Simulation summary

TaTi4N4 (I4/m), face: (0 0 1) | r2SCAN meta-GGA | Wulff-shape surface energy Σγ_hkl A_hkl/ΣA_hkl: 1.74 J m⁻² | relative area of the most exposed facet family in the Wulff construction: 65 % | ECS flatness: 1.08 | elongation of the Wulff shape: 1 | degree of sphericity of the equilibrium crystal habit: 0.81 | energy of formation of a 5 nm nanocrystal: -1.525 eV per atom
Sn2TiO4 (P4_2/mbc), face: (0 0 1) | r2SCAN meta-GGA | Wulff-shape surface energy Σγ_hkl A_hkl/ΣA_hkl: 0.36 J m⁻² | relative area of the most exposed facet family in the Wulff construction: 48 % | ECS flatness: 1 | elongation of the Wulff shape: 2.8 | degree of sphericity of the equilibrium crystal habit: 0.83 | energy of formation of a 5 nm nanocrystal: -2.154 eV per atom
KBa4C12H8 (P-3m1) | r2SCAN+rVV10 | Wulff-shape surface energy Σγ_hkl A_hkl/ΣA_hkl: 0.38 J m⁻² | relative area of the most exposed facet family in the Wulff construction: 82 % | ECS flatness: 8.92 | elongation of the Wulff shape: 1 | degree of sphericity of the equilibrium crystal habit: 0.46
Ga2GeO5 (P-6) | r2SCAN meta-GGA | Wulff-shape surface energy Σγ_hkl A_hkl/ΣA_hkl: 0.64 J m⁻² | relative area of the most exposed facet family in the Wulff construction: 78 % | ECS flatness: 1 | elongation of the Wulff shape: 3.29 | degree of sphericity of the equilibrium crystal habit: 0.79 | energy of formation of a 5 nm nanocrystal: -1.839 eV per atom
Bi2Sn8HgIr7Rh2 (R-3m) | r2SCAN meta-GGA | Wulff-shape surface energy Σγ_hkl A_hkl/ΣA_hkl: 0.66 J m⁻² | relative area of the most exposed facet family in the Wulff construction: 60 % | ECS flatness: 2.91 | elongation of the Wulff shape: 1 | degree of sphericity of the equilibrium crystal habit: 0.73 | energy of formation of a 5 nm nanocrystal: -0.083 eV per atom
Nb2O5 (Pmmn) | r2SCAN meta-GGA | Wulff-shape surface energy Σγ_hkl A_hkl/ΣA_hkl: 0.76 J m⁻² | relative area of the most exposed facet family in the Wulff construction: 27 % | ECS flatness: 1.05 | elongation of the Wulff shape: 1.18 | degree of sphericity of the equilibrium crystal habit: 0.91 | energy of formation of a 5 nm nanocrystal: -2.792 eV per atom
ZnNa2SiSe4 (I-42m) | r2SCAN+rVV10 | Wulff-shape surface energy Σγ_hkl A_hkl/ΣA_hkl: 0.41 J m⁻² | relative area of the most exposed facet family in the Wulff construction: 40 % | ECS flatness: 1 | elongation of the Wulff shape: 2.09 | degree of sphericity of the equilibrium crystal habit: 0.89 | energy of formation of a 5 nm nanocrystal: -0.860 eV per atom
Th5Y (P-3m1) | DFT-LDA | Wulff-shape surface energy Σγ_hkl A_hkl/ΣA_hkl: 1.23 J m⁻² | relative area of the most exposed facet family in the Wulff construction: 40 % | ECS flatness: 1.2 | elongation of the Wulff shape: 1 | degree of sphericity of the equilibrium crystal habit: 0.92 | energy of formation of a 5 nm nanocrystal: 0.302 eV per atom
HfBi12O20 (I23) | r2SCAN+rVV10 | Wulff-shape surface energy Σγ_hkl A_hkl/ΣA_hkl: 0.73 J m⁻² | ECS flatness: 1 | elongation of the Wulff shape: 1 | degree of sphericity of the equilibrium crystal habit: 0.98 | energy of formation of a 5 nm nanocrystal: -1.459 eV per atom
Cs3Ir8O16 (C2/m) | r2SCAN meta-GGA | Wulff-shape surface energy Σγ_hkl A_hkl/ΣA_hkl: 0.41 J m⁻² | relative area of the most exposed facet family in the Wulff construction: 71 % | ECS flatness: 4.75 | elongation of the Wulff shape: 1.05 | energy of formation of a 5 nm nanocrystal: -0.874 eV per atom
W5V4S (Cmcm) | DFT (PBEsol) | Wulff-shape surface energy Σγ_hkl A_hkl/ΣA_hkl: 2.52 J m⁻² | relative area of the most exposed facet family in the Wulff construction: 43 % | ECS flatness: 1.73 | elongation of the Wulff shape: 1.03 | degree of sphericity of the equilibrium crystal habit: 0.86 | energy of formation of a 5 nm nanocrystal: 0.028 eV per atom
Fe3Mn3Si2P (P-62m) | r2SCAN meta-GGA | Wulff-shape surface energy Σγ_hkl A_hkl/ΣA_hkl: 2.05 J m⁻² | ECS flatness: 1.19 | elongation of the Wulff shape: 1 | degree of sphericity of the equilibrium crystal habit: 0.96 | energy of formation of a 5 nm nanocrystal: -0.243 eV per atom
Nb12Ti6LiC15S6 (P-31m) | r2SCAN meta-GGA | Wulff-shape surface energy Σγ_hkl A_hkl/ΣA_hkl: 0.60 J m⁻² | relative area of the most exposed facet family in the Wulff construction: 75 % | ECS flatness: 5.98 | elongation of the Wulff shape: 1 | degree of sphericity of the equilibrium crystal habit: 0.55 | energy of formation of a 5 nm nanocrystal: -0.820 eV per atom
Ta2CsO5F (I-4m2) | r2SCAN meta-GGA | Wulff-shape surface energy Σγ_hkl A_hkl/ΣA_hkl: 0.90 J m⁻² | ECS flatness: 1 | elongation of the Wulff shape: 1.07 | degree of sphericity of the equilibrium crystal habit: 0.94 | energy of formation of a 5 nm nanocrystal: -3.014 eV per atom
InV2C (P6_3/mmc) | r2SCAN meta-GGA | Wulff-shape surface energy Σγ_hkl A_hkl/ΣA_hkl: 1.82 J m⁻² | relative area of the most exposed facet family in the Wulff construction: 43 % | ECS flatness: 1 | elongation of the Wulff shape: 1.05 | degree of sphericity of the equilibrium crystal habit: 0.92 | energy of formation of a 5 nm nanocrystal: -0.242 eV per atom
SbB3O6 (P2_12_12_1) | r2SCAN+rVV10 (remark: with most of the surface rearranged) | Wulff-shape surface energy Σγ_hkl A_hkl/ΣA_hkl: 0.27 J m⁻² | relative area of the most exposed facet family in the Wulff construction: 67 % | ECS flatness: 1.12 | elongation of the Wulff shape: 1.28 | degree of sphericity of the equilibrium crystal habit: 0.83 | energy of formation of a 5 nm nanocrystal: -2.220 eV per atom